DFT results

Compound	Case	Functional	Remark	Result
hydroxylated ZrO2(-111) in the monoclinic phase, with 4.5 bridging OH/nm²	reaction O-H* + RuCp2 → O-Ru(C5H5)* + CpH (RuCp2 = bis(cyclopentadienyl)ruthenium), 1.33 nm² cell, gas at 10 Pa	transition-state theory on rev-vdW-DF2//r²SCAN+rVV10	this method missed its lab check on sticking probabilities; an upper limit	lg(r_net / s⁻¹) per site, competing pathways excluded, T = 150 °C -14.7; lg(r_net / s⁻¹) per site, competing pathways excluded, T = 250 °C -12.0; lg(r_net / s⁻¹) per site, competing pathways excluded, T = 350 °C -10.1; lg(r_net / s⁻¹) per site, competing pathways excluded, T = 450 °C -8.8
clean tungsten (110) surface	reaction HfCl4 → HfCl3* + Cl* at a full inhibitor layer of ethanethiol (bound by EtSH → C2H5S* + ½ H2; 6.1 per nm²), less one molecule per cell,, 1.48 nm² cell, gas at 10 Pa	transition-state theory on rev-vdW-DF2//r²SCAN+rVV10	not checked against measurements; from a constrained structure, not a true saddle; the product can fall back, so it assumes a further step that takes 1 s; the top may be a constrained point on the way into the layer; with estimated vibrations	lg(r_net / s⁻¹) per site, competing pathways excluded, T = 150 °C -1.5; lg(r_net / s⁻¹) per site, competing pathways excluded, T = 250 °C -3.2; lg(r_net / s⁻¹) per site, competing pathways excluded, T = 350 °C -4.9